Simulation summary

W(110)/a-Al2O3/W(110) stack with 6.2 extra O atoms per nm², added N atom (bonded to 1 Al at 1.84 Å and 3 W at 2.04 to 2.13 Å; 1.2 Å outside the electrode's outer plane) at N on O's site (1.2 Å outside the electrode's outer plane) in a stack
functional: LAK ΔSCF on r2SCAN geometries
remark: atoms' shifts narrowly missed their lab check; one small model of the interface; the stack has a lower, rebuilt form; the oxide's binding energies are probably too high
N 1s XPS peak position in binding energy (EF = 0, calibrated to one measured peak): 396.63 eV

an O vacancy with added H near the interface of amorphous La2O3 on amorphous SiO2, 6.0 Å into the amorphous SiO2 from interface 1
functional: r2SCAN
remark: one site in one model; the passivant doesn't stay bonded at the defect; includes a wider rearrangement of the stack; its depth differs with its charge; the same calculation in HSE06 missed its lab check
trap energy ET − EV for the +3/+1 transition, with respect to the a-La2O3 valence band: 0.97 eV